DFT results

amorphous Si3N4 (NH2: 4.3 nm⁻², NH: 4.3 nm⁻²), C atom (in C6H10; bonded to 2 C, and to N of the surface) of reacted 3-hexyne (inserted into a surface Si-N bond), surface coverage 0.86 nm⁻²; HSE06 ΔSCF on r2SCAN+rVV10 geometries (remark: its lab check passed, but had no case like this; one small patch, and a learned potential made the glass; the surface is metastable, as it has a lower form; other products may be lower); C 1s XPS peak position on a binding-energy scale zeroed at the adsorbate-free surface's vacuum level and calibrated with one measured line: 289.32 eV
the gas-phase dissociative ionization e⁻ + SiF3 → SiF2⁺ + F + 2 e⁻; CCSD(T)//ωB97X-D3(BJ) (remark: not checked against measurements); thermochemical threshold at 0 K: 15.27 eV
gas-phase dissociation TeHEt → TeEt + H; CCSD(T)//ωB97X-D3(BJ) (remark: not checked against measurements); bond dissociation energy D_0: 2.71 eV
Cu (111), bare, reaction HfCp(NMe2)3 → Hf(C5H5)(NMe2)2* + NMe2* (HfCp(NMe2)3 = (cyclopentadienyl)tris(dimethylamido)hafnium) at a full inhibitor layer of butylamine (bound by BuNH2 → C4H10N* + ½ H2; 6.1 per nm²), less one molecule per cell,, 1.48 nm² supercell, gas pressure 10 Pa; transition-state theory on rev-vdW-DF2//r2SCAN+rVV10 (remark: not checked against measurements; a surface atom is drawn up, over an unknown barrier; from a constrained structure, not a true saddle; its electronic state is in doubt; with estimated vibrations); log k (base 10, k in s⁻¹) for the surface reaction from the adsorbed state at 250 °C: -33.0
gaseous SiH2(SH), name: dihydrido(sulfanyl)silicon; ωB97M-V//ωB97X-D3(BJ); Si 3p contribution to the orbital occupied by the extra electron at the optimized anion geometry: 63 %; Si 3s contribution to the orbital occupied by the extra electron at the optimized anion geometry: 20 %; S 3p contribution to the orbital occupied by the extra electron at the optimized anion geometry: 8 %; H 1s contribution to the orbital occupied by the extra electron at the optimized anion geometry: 6 %; r_rms of the extra electron's orbital in the relaxed anion: 1.9 Å
W (110), bare, reaction Mo(C6H6)2 → C12H11Mo* + H* (by C-H scission) at a full inhibitor layer of (dimethylamino)trimethylsilane (bound by SiMe3(NMe2) → SiC5H14N* + ½ H2; 2.0 per nm²), 1.48 nm² surface unit cell; rev-vdW-DF2//r2SCAN+rVV10 (remark: not checked against measurements; the inhibitors move aside, over an unknown barrier); surface reaction barrier starting from the adsorbed state: 1.78 eV
monoclinic ZrO2 (space group P21/c), Ru on Zr's site, net spin 3 μB at charge +1 and 2 μB at charge 0; DD-r2SCAN (remark: such values missed their lab check); relaxation energy in charge state +1, from the equilibrium geometry of charge state 0: 0.83 eV; S_HR in charge state +1, from the geometry of charge state 0: 15; effective phonon energy ħΩ in charge state +1, along the +1/0 configuration coordinate: 47 meV; relaxation energy in charge state 0, from the equilibrium geometry of charge state +1: 0.87 eV; S_HR in charge state 0, from the geometry of charge state +1: 16; effective phonon energy ħΩ in charge state 0, along the +1/0 configuration coordinate: 48 meV
Ge in place of one Si atom 5.0 Å below the Ni/Si-terminated NiSi(010) surface, axes b < a < c; rev-vdW-DF2 (remark: this method missed its lab check on pure metals); substitution energy of Ge for Si relative to bulk Ge and bulk Si: 0.48 eV
wurtzite GaN with B on 16.7% of the cation sites, (0001) film at -2% biaxial strain, one quasi-random Ga40B8N48 cell; GGA-PBEsol (remark: not checked against measurements); piezoelectric coupling coefficient k_t^2: 0.1 %
monoclinic hafnium oxide, P_O, 4-coordinate O site, mean O–Hf bond length 2.20 Å, spin-only moments 0 μB (charge +5) and 1 μB (charge +4), charge +5 in a higher-lying local minimum; DD-r2SCAN (remark: it has rearranged away from the named sites; one charge is never the lowest (negative U); an unsure charge correction; one vibration describes it poorly; such values missed their lab check); S_HR in charge state +5, from the geometry of charge state +4: 33; effective phonon energy ħΩ in charge state +5, along the +5/+4 configuration coordinate: 63 meV; S_HR in charge state +4, from the geometry of charge state +5: 76; effective phonon energy ħΩ in charge state +4, along the +5/+4 configuration coordinate: 31 meV; free-to-bound emission linewidth at 0 K (electron capture in charge state +5): 0.39 eV
reduced-density amorphous InGaZnO4 (ρ = 5.24 g cm⁻³), Zn atom (bonded to 4 O; 3.79 Å from the defect) at an O vacancy holding one H (charge +1; as H on metal; the missing O was bonded to 1 In, 2 Ga and 1 Zn; nearest metals Ga at 2.0 Å, Ga at 2.0 Å, Zn at 2.1 Å, In at 2.4 Å and Zn at 3.7 Å); r²SCAN (remark: not checked against measurements; a learned potential made the glass; the structure isn't a minimum in HSE06; without the cell's charged background, about 0.2 eV higher per unit of positive charge; with the core hole its sign may differ); initial-state Zn 1s core-level shift (CLS) from the mean Zn binding energy in the defect-free film: 0.12 eV; initial-state Zn 1s core-level shift (CLS) from the same atom's binding energy in the pristine structure: 0.50 eV
OSG (SiCOH) with one methyl group per Si atom (modeled as Si22C22O33H66), reaction Si-O + HBr → Si-Br + H-O of one molecule with one Si-O bond, single site chosen for low product energy, bond length: 1.65 Å, attacked Si coordination: 3 O + 1 C, leaving O coordination: 2 Si, bond angle at that O: 128°; r2SCAN+rVV10 (remark: this method missed its lab check on reaction energies; the glass is a bond-switching model); Δ_rG at 25 °C and gas partial pressures of 1 bar each: 0.30 eV; Δ_rG at 400 °C and gas partial pressures of 1 bar each: 0.84 eV; Δ_rG at 900 °C and gas partial pressures of 1 bar each: 1.53 eV
gaseous TiF4(thf), name: tetrafluoro(tetrahydrofuran)titanium; binary-encounter-Bethe (BEB) theory on Hartree-Fock orbitals with an ωB97M-V threshold (remark: not checked against measurements; Hartree-Fock's electronic state may differ from DFT's); total cross section for ionization by electron impact at 100 eV: 16.5 Å²; total cross section for ionization by electron impact at 200 eV: 14.5 Å²; total cross section for ionization by electron impact at 500 eV: 9.25 Å²; total cross section for ionization by electron impact at 1000 eV: 5.81 Å²
gas-phase silylation Ru(acac)2(CO)2 + SiH4 → Ru(SiH3)(acac)(CO)2 + Hacac, Hacac: acetylacetone (enol), acac: acetylacetonate; PBE0-D3(BJ)//ωB97X-D3(BJ) (remark: not checked against measurements); heat of reaction ΔH at 298 K: -9.2 kJ/mol
HCl on Co/Si-terminated CoSi(100); r2SCAN+rVV10//rev-vdW-DF2 (remark: the same calculation in rev-vdW-DF2 missed its lab check; the slab's lower magnetic state isn't used); energy of adsorption (negative = exothermic): -0.57 eV
interstitial H atom close to the interface between SiO2 and 4H-SiC(1-100), 2.0 Å into the 4H-SiC from interface 1, bonded to 1 C + 1 Si at charge +1, bonded to 1 C at charge -1; HSE (remark: one site in one model; a metastable level; this method missed its lab check); thermodynamic charge-state transition energy (0/-1) measured from the valence band top of amorphous SiO2: 3.70 eV; CTL (0/-1) depth below the a-SiO2 CBM: 3.77 eV